- SnF₂ (stannous fluoride) [P4₁2₁2], relaxed from P212121: PET-OMAD-S (machine-learned potential) total-energy difference E − E_P41212 0.00 meV atom⁻¹
- high quartz (silica): r²SCAN+D4 total-energy difference E − E_P41212 -2.54 meV atom⁻¹
- TeO₂ (tellurium dioxide) [P2₁2₁2₁]: GGA-PBE (remark: doubtful: it relaxed to a cell whose proportions differ from the given one's by over 8%) total-energy difference E − E_P41212 14.57 meV atom⁻¹
- GeO₂ (germanium dioxide) [I4₁/amd]: GGA-PBE (remark: doubtful) total-energy difference E − E_P41212 55.80 meV atom⁻¹
- HS [F4̄3m]: PET-OMat-S (machine-learned potential) (remark: doubtful: it includes the strain energy of another functional's geometry) total-energy difference E − E_P41212 951.4 meV atom⁻¹
- CO2 [P6222]: r2SCAN meta-GGA total-energy difference E − E_P41212 260.8 meV atom⁻¹